Calculated properties

Task: estimate the PBEsol result for Sn3Ge2SiN8 (space group R3m) (remark: doubtful).
Answer: average ε_∞ 7.243, mean κ_lat (T = 300 K) 19.44 W m-1 K-1, κ_lat ⊥ c at room temperature 18.29 W m-1 K-1, lattice thermal conductivity in the c direction at room temperature 21.74 W m-1 K-1, isotopically pure lattice thermal conductivity κ_pure at room temperature, averaged over x, y and z 20.15 W m-1 K-1 and directionally averaged long-wavelength refractive index 2.691

Q: What does LDA give for K2TaNbO6 (space group Imm2) (remark: doubtful: it includes the strain energy of another functional's geometry)?
A: The formation energy per atom is -2.98 eV atom⁻¹.

Task: estimate the rVV10 result for Mg2Nb2IBr7 (space group Cm).
Answer: formation energy per atom -1.22 eV atom⁻¹

Task: estimate the AM05 result for Ca8SnGeP2 (space group I4/mmm) (pressure: 3 GPa).
Answer: DOS within ~0.4 eV of E_F 0.374 states/eV per atom

Q: What does r²SCAN give for RuCo2Ag (space group P3m1) (pressure: 3 GPa)?
A: The DOS within ~0.2 eV of E_F is 0.755 states/eV per atom, the mean Fermi velocity ⟨v_F⟩ is 3.617 10⁵ m/s, the spin polarisation near the Fermi level is -25.78 % and the largest on-site spin moment is 1.980 μB.

Q: What does WC give for Sr2Au2PAs (space group P-6m2)?
A: The formation energy per atom is -0.94 eV atom⁻¹.

Q: What does B3PW91 give for Rb2TeS2 (space group Cmc21) (biaxial ε_∥ = +1%, (001) plane)?
A: The computed electronic band gap is 2.35 eV.

Task: estimate the r²SCAN result for Hf4AgZn (space group P4/mmm).
Answer: atomic volume 20.0 Å^3/atom

Q: What does HISS+SOC give for SrCoSi (space group P4/nmm)?
A: The atomic volume is 22.6 Å^3/atom.

Task: estimate the rVV10 result for TiMnTe4 (space group P-3m1) (pressure: 1 GPa).
Answer: softest optical mode frequency at q = 0 (negative if unstable) 28.54 1/cm

Task: estimate the PBEsol result for Mo2VRh (space group P4/mmm).
Answer: Debye temperature Θ_D from the average sound velocity 365.2 K

Q: What does r²SCAN give for Sc3In2Sn (space group P4/mmm)?
A: The lattice parameter a is 3.241 Å, the c-axis lattice parameter is 12.81 Å, the density is 5.962 g/cc, the average nearest-neighbor distance ⟨d_NN⟩ is 3.129 Å and the mean interatomic distance between tin and its 12 nearest neighbouring atoms is 3.173 Å.